Task: estimate the r2SCAN+rVV10 with HSE06 band edges result for a film of cubic aluminum phosphide (110) on orthorhombic ruthenium diarsenide (001), coincidence cell 3.
Answer: valence band lineup (film measured from the substrate) -0.547 eV and conduction band lineup (film measured from the substrate) 0.720 eV

Task: estimate the r2SCAN+rVV10 with HSE06 band edges result for a film of trigonal tin diselenide (0001) on cubic gallium arsenide (111)B.
Answer: valence band lineup (film measured from the substrate) -0.959 eV and conduction band lineup (film measured from the substrate) -0.996 eV

Task: estimate the r2SCAN+rVV10 with HSE06 band edges result for a film of tetragonal copper cadmium germanium selenide (001) on trigonal tellurium (10$\bar{1}$0).
Answer: valence band lineup (film measured from the substrate) -0.265 eV and conduction band lineup (film measured from the substrate) 0.151 eV

Q: What does r2SCAN+rVV10 with HSE06 band edges give for a film of cubic zinc rhodium oxide (110) on monoclinic titanium trisulfide (001)?
A: The valence band lineup (film measured from the substrate) is -0.235 eV and the conduction band lineup (film measured from the substrate) is 1.61 eV.

Q: What does r2SCAN+rVV10 with HSE06 band edges give for a film of rhombohedral CuRhO$_2$ (11$\bar{2}$0) on tetragonal copper indium diselenide (103)?
A: The valence band lineup (film measured from the substrate) is -0.229 eV and the conduction band lineup (film measured from the substrate) is 1.32 eV.

Q: What does r2SCAN+rVV10 with HSE06 band edges give for a film of orthorhombic magnesium dititanate (001) on cubic barium stannate (110)?
A: The valence band lineup (film measured from the substrate) is -0.0594 eV and the conduction band lineup (film measured from the substrate) is 1.81 eV.

Q: What does r2SCAN+rVV10 with HSE06 band edges give for Cmcm CaSO4(100) on I-42d CuGaS2(101)?
A: The valence band lineup (film measured from the substrate) is -3.56 eV and the conduction band lineup (film measured from the substrate) is 2.47 eV.

Q: What does r2SCAN+rVV10 with HSE06 band edges give for a film of cubic rubidium bromide (100) on orthorhombic ScAlN$_2$ (010) [wurtzite (10-10)]?
A: The valence band lineup (film measured from the substrate) is -2.93 eV and the conduction band lineup (film measured from the substrate) is -1.78 eV.

Q: What does r2SCAN+rVV10 with HSE06 band edges give for a film of orthorhombic Cu$_2$HgSiSe$_4$ (010) on orthorhombic yttrium fluoride (101)?
A: The valence band lineup (film measured from the substrate) is 5.25 eV and the conduction band lineup (film measured from the substrate) is -4.03 eV.

Task: estimate the r2SCAN+rVV10 with HSE06 band edges result for P63mc AlN(10-10) on Pnma YAlO3(110).
Answer: valence band lineup (film measured from the substrate) 1.24 eV and conduction band lineup (film measured from the substrate) -0.474 eV

Q: What does r2SCAN+rVV10 with HSE06 band edges give for a film of monoclinic strontium metasilicate (10$\bar{1}$) on rhombohedral GST124 (0001)?
A: The valence band lineup (film measured from the substrate) is -3.52 eV and the conduction band lineup (film measured from the substrate) is 2.71 eV.

Q: What does r2SCAN+rVV10 with HSE06 band edges give for a film of tetragonal potassium tetrachloroplatinate (001) on monoclinic tantalum oxynitride (100)?
A: The valence band lineup (film measured from the substrate) is 2.12 eV and the conduction band lineup (film measured from the substrate) is 2.12 eV.